DFT results

r²SCAN ΔSCF on r²SCAN+rVV10 geometries gives a B atom (bonded to 3 Cl, and to O of the surface) of intact adsorbed BCl3 on a-Al2O3 (7.2 F/nm²) (surface coverage 0.90 nm⁻²) (remark: not checked against measurements; one small patch, and a learned potential made the glass; the surface is metastable, as it has a lower form; partly dissociated, with a bond stretched by over 18%; at best metastable, as a reacted form is lower; a bond of the surface opens) a shift in B 1s core ionisation energy relative to boron attached to 3 Cl in BCl3 gas of -0.54 eV, an initial-state B 1s chemical shift referenced to B bonded to 3 Cl atoms in the free BCl3 molecule of 0.30 eV and a screening contribution to the B 1s binding energy shift with respect to B bound to 3 Cl atoms in gaseous BCl3 of -0.84 eV.

PBE0-D3(BJ)//ωB97X-D3(BJ) predicts that the gas-phase dissociative electron attachment e⁻ + Ni(CO)3(NCMe) → Ni(CO)3⁻ + MeCN (NCMe: acetonitrile) (remark: not checked against measurements; the double hybrid and the other functionals disagree) has a thermochemical onset at 0 K of -0.60 eV.

r²SCAN+rVV10 predicts that one Ar atom in glassy Ta2O5 (closest guest–host pair Ar···O at 2.48 Å, in one cell's bottleneck, bounded by a ring of 5 Ta plus 5 O and centred 1.35 Å from the nearest atom of the glass without the guest) (remark: a learned potential made the glass; bonds of the glass change) has a hop distance over the barrier of 6.9 Å, a Δr_max of the glass atoms (initial to final state of the jump) of 0.9 Å, a barrier height of that single hop above the higher of its two minima, at coarser numerical settings of 2.50 eV and a saddle-point energy of that single hop relative to its lower-energy endpoint (lower-precision settings) of 3.03 eV.

r²SCAN-D4//ωB97X-D3(BJ) predicts that the gas-phase dissociative electron attachment e⁻ + HfCp2Br → HfCpBr⁻ + Cp (remark: not checked against measurements) has a thermochemical onset at 0 K of 3.79 eV.

rev-vdW-DF2 gives the band of the Si-H stretch of SiH bonded to three Si (one mode per cell) at the reacting site after the step Si2H5* → SiH* + SiH4(g) (at two bonded surface atoms (Si-Si2H5 and Si-H)) on H/Si(110) (H-capped everywhere but the reacting site) (simulation cell of 1.3 nm²) (remark: not checked against measurements; the product may have lower forms) a per-cell infrared absorption intensity for light polarized normal to the surface of 4.6 km/mol.

r²SCAN+rVV10 predicts that monoclinic (P21/c) Hf0.5Zr0.5O2 with Pb on 6.25% of the cation sites and compensating vacancies on 3.12% of the O sites (stress-free, one quasi-random Hf15Zr15Pb2O62 cell) has an average dynamical charge of Pb, Born (transverse) of 3.34 e, an average dynamical charge of Hf, Born (transverse) of 5.20 e, an average dynamical charge of Zr, Born (transverse) of 5.26 e and an average dynamical charge of O, Born (transverse) of -2.64 e.

DD-PBE0 + transition-state theory with r²SCAN prefactors gives oxygen vacancy in amorphous In–Zn–O (In:Zn = 1:1) (162-atom model no. 1) (remark: a learned potential made the glass; not checked against measurements; corrected for the glass's own relaxation) an Ea(D) of the defect (q = +2, 100–400 °C) of 1.09 eV and a log10 of the diffusion prefactor in cm²/s (charge +2, 100 to 400 °C) of -1.6.

PBE0-D3(BJ)//ωB97X-D3(BJ) gives the gas-phase dissociation iPrCp → C5H4 (SMILES [C]1C=CC=C1) + iPr (parent molecule: isopropylcyclopentadienyl radical) (remark: not checked against measurements) a BDE at 0 K of 4.21 eV.

ωB97X-D3(BJ) gives gaseous Nb(OH)2 (name: dihydroxoniobium) a distance from the niobium centre to a ligand oxygen atom of 1.896 Å and an O-Nb-O bond angle of 179 °.

RPBE//rev-vdW-DF2 gives the reaction Ru(C2H5)(Cp)* → Ru(Cp)* + C2H5* on Ru(0001) (remark: no saddle, as the path falls straight to the products) an energy barrier of the proposed pathway from the adsorbed reactant of 0.24 eV.

scalar-relativistic r²SCAN predicts that an isolated pair of neutral S and Sc atoms (lowest electronic state found, the interaction energy over the bare nuclei's repulsion) (remark: not checked against measurements) has a screening function at r = 1.6 Å of 0.000411, a screening function at r = 1.8 Å of -0.00127 and a screening function at r = 2 Å of -0.00212.

transition-state theory on rev-vdW-DF2//r²SCAN+rVV10 predicts that the reaction [C2H2N3]* + Hf(NMe2)4 → NMe2* + [C2H2N3]Hf(NMe2)3 (Hf(NMe2)4 = tetrakis(dimethylamido)hafnium) at a full inhibitor layer of 1,2,4-triazole (bound by triazole + OH* → C2H2N3* + H2O; 3.4 per nm²) on amorphous SiO2 film surface with an areal OH density of 4.1/nm² (in-plane cell area 1.45 nm², pressure of the gas 10 Pa) (remark: not checked against measurements; from a constrained structure, not a true saddle; one patch of a glass that a learned potential made; the slab has a lower form; with estimated vibrations) has a log10 of the net rate per site in s⁻¹ at 150 °C, ignoring competing reactions of -5.3, a log10 of the net rate per site in s⁻¹ at 250 °C, ignoring competing reactions of -5.2 and a log10 of the net rate per site in s⁻¹ at 350 °C, ignoring competing reactions of -5.2.